According to r2SCAN+rVV10, NaIn5Se8 [F-43m] has a density ρ of 5.45 g/cc, a formation energy with respect to competing phases of 28 meV atom⁻¹ and an atomization energy per atom of 3.31 eV atom⁻¹.

According to r2SCAN, LuAcWO6 [P21/m] has a density ρ of 8.34 g/cc and an atomization energy per atom of 6.93 eV atom⁻¹.

According to r2SCAN, Na2GeTeO6 [R3] has a density ρ of 4.74 g/cc, a formation energy with respect to competing phases of -44 meV atom⁻¹ and an atomization energy per atom of 4.22 eV atom⁻¹.

According to r2SCAN, AuBiO2 [C2/c] has a density ρ of 9.44 g/cc and an atomization energy per atom of 3.60 eV atom⁻¹.

At the r2SCAN level, CoNi14In7 [Amm2] shows a density ρ of 9.16 g/cc, a formation energy with respect to competing phases of 69 meV atom⁻¹, an atomization energy per atom of 4.01 eV atom⁻¹ and a density of states at the Fermi level of 0.54 per eV per atom.

At the r2SCAN level, C2GaKO6 [R-3] shows a density ρ of 3.20 g/cc, a formation energy with respect to competing phases of -60 meV atom⁻¹ and an atomization energy per atom of 5.37 eV atom⁻¹.

At the PBE level, I8InTl11 [P4] shows a density ρ of 6.42 g/cc, a formation energy with respect to competing phases of 136 meV atom⁻¹, an atomization energy per atom of 2.15 eV atom⁻¹ and a density of states at the Fermi level of 0.03 per eV per atom.

According to r2SCAN+rVV10, I2IrLa2 [R-3m] has a density ρ of 6.97 g/cc, a formation energy with respect to competing phases of 57 meV atom⁻¹, an atomization energy per atom of 5.11 eV atom⁻¹ and a density of states at the Fermi level of 0.62 per eV per atom.